Calculated properties

MgMnC2O6 (space group R-3, rhombohedral) / mBEEF / calculated width of the largest electronic gap close to EF 3.668 eV / calculated gap between the highest occupied and lowest unoccupied levels 3.668 eV